Calculated properties

According to r2SCAN+rVV10, LiUI6 in C2 has a separation of the two highest valence bands in the VBM spin channel of 0.10 eV.
According to r2SCAN, KLa2OsO6 in P21/c has a separation of the two highest valence bands in the VBM spin channel of 0.00 eV.
At the r2SCAN+U level, Li2FeTiO4 in Cc shows a separation of the two highest valence bands in the VBM spin channel of 0.00 eV.
According to r2SCAN, AgPdF4 in C2/m has a separation of the two highest valence bands in the VBM spin channel of 0.00 eV.
According to r2SCAN+U, YAgNiF6 in P-31c has a separation of the two highest valence bands in the VBM spin channel of 0.00 eV.
At the r2SCAN level, Li2Sc2NpS6 in C2/m shows a separation of the two highest valence bands in the VBM spin channel of 0.00 eV.
According to r2SCAN, Cu3(P2O7)2 in P-1 has a separation of the two highest valence bands in the VBM spin channel of 0.38 eV.
According to r2SCAN+U, Li4CoRuO6 in C2 has a separation of the two highest valence bands in the VBM spin channel of 0.04 eV.
At the r2SCAN+U level, U3O8 in Cmmm shows a separation of the two highest valence bands in the VBM spin channel of 0.00 eV.
According to r2SCAN+rVV10, KAgZnCl5 in C2/c has a separation of the two highest valence bands in the VBM spin channel of 0.18 eV.
At the r2SCAN+U level, Li4FeWTe2O12 in P1 shows a separation of the two highest valence bands in the VBM spin channel of 1.54 eV.
According to r2SCAN+U, CoMnB2O5 in P-1 has a separation of the two highest valence bands in the VBM spin channel of 0.02 eV.